First-principles data

formula & symmetry & method & enthalpy of formation [eV/atom] \\
\hline
BaSi(PO4)2 & C2/m & r2SCAN+rVV10 & -2.88 \\
Ni3Pd4Ag & P4/mmm & DFT (r2SCAN) & 0.01 \\